Simulation summary

orthorhombic GeSe, substitutional Pb impurity at the Ge site; DD-RSH-CAM; closest lead–selenium distance, charge state 0 2.83 angstrom; Pb off-site displacement, q = 0 0.30 angstrom